DFT results

A Pb_Si center in Sr5Ge2Si (I4/mcm) (1 in every 4 substituted) was studied in r²SCAN, where its mean density of states in a window of roughly ±0.4 eV centred on EF equals 0.420 states/eV per atom. The (110) surface of Ti2InGa (P4/mmm) (6.1 Å film) was studied in GGA-PBEsol, where its mean density of states in a window of roughly ±0.2 eV centred on EF equals 1.305 states/eV per atom. Within HSE, Cu4PtCo (P-3m1) is found to have a mean density of states in a window of roughly ±0.2 eV centred on EF of 0.296 states/eV per atom, an electron spin polarization in an energy window around EF of -19.37 % and a largest single-site spin moment (m_max) of 2.150 μB. An I_S center in Cu2BeSiS4 (I-42m) (1 in every 20 substituted) was studied in GGA-PBEsol, where its total magnetic moment per cell equals 1 μB and its largest single-site spin moment (m_max) equals 0.212 μB. A V_Ni (q = 0) center in NiCo5Fe2 (I4/mmm) (32 atoms per supercell) was studied in GGA-PBEsol (remark: doubtful: two programs disagree under PBEsol), where its mean density of states in a window of roughly ±0.4 eV centred on EF equals 1.129 states/eV per atom and its electron spin polarization in an energy window around EF equals -42.83 %. Within HSE, a Hf_Ba center in CuBa2O3 (Immm) (1 in every 10 substituted) is found to have a mean density of states in a window of roughly ±0.4 eV centred on EF of 0.114 states/eV per atom. An Ir_Ta center in wolframite indium tantalate (1 in every 4 substituted) was studied in RS-DDH (remark: doubtful), where its calculated widest gap in the density of states around EF equals 1.981 eV. A Ni_Co center in CoCr3Nb2 (R-3m) (1 in every 4 substituted) was studied in GGA-PBEsol, where its energy of substitution equals -0.05 eV.